Y3Ni4Ga4 (Immm) by r2SCAN, from the optical spectrum → conduction-electron plasma energy 3.41 eV
monoclinic LaMg11Rh (No. 12) by isotropic Eliashberg theory in r2SCAN → r2SCAN superconducting transition temperature from isotropic Eliashberg theory including any spin-orbit correction 0.0 K
monoclinic NaMn2Mo2O10H3 (No. 12) by r2SCAN+U → shear modulus 29 GPa, modulus of elasticity 74 GPa
hexagonal Ta2Fe3Ge (No. 194) by r2SCAN meta-GGA → mean atomic volume 13.6 A^3/atom